DFT results

When La4P4SeS3 [Pmn21, #31] is calculated with PBE0 (remark: doubtful: it includes the strain energy of another functional's geometry), the ΔH_mix relative to LaPS (Pnma) and LaPSe (Pnma) is 3.954 meV/atom.
We ran DFT (r2SCAN) on La2P2SeS [Pnma, #62] and found that its ΔH_mix relative to LaPS (Pnma) and LaPSe (Pnma) is 18.20 meV/atom.